Calculated properties

crystal & system & method & remark & harmonic vibrational frequency [cm⁻¹] \\
\hline
α-cristobalite SiO2(101) with 4.9 single silanols per nm² & band of the Zr-O stretch of OH bonded to Zr (the higher in wavenumber of 2 such; one mode per cell) at the reacting site before the step Zr-O-H* + Hf(NMe2)4 → Zr-O-Hf(NMe2)3* + HNMe2 (earlier: ZrCl4 binds at O-H and loses Cl as HCl, then H2O replaces the grafted group's Cl with OH, releasing HCl (three times)), 1.6 nm² cell & DFT (PBEsol) & such values missed their lab check in r2SCAN+rVV10; less sure, as it couples to atoms that were held & 703 \\